{"formula": "S6 Sb8 Se5 Te1", "sg": "No. 6", "xc": "r2SCAN+D3(BJ)", "energy of mixing from Sb4S3Se3 and Sb4S3Te3 in the P21/m structure [meV/atom]": 2.789, "hole mass (harmonic mean over directions) [m_e]": 1.132}
{"formula": "S6 Sb8 Se1 Te5", "sg": "No. 6", "xc": "DFT (r2SCAN)", "remark": "doubtful: it includes the strain energy of another functional's geometry", "energy of mixing from Sb4S3Se3 and Sb4S3Te3 in the P21/m structure [meV/atom]": 3.212}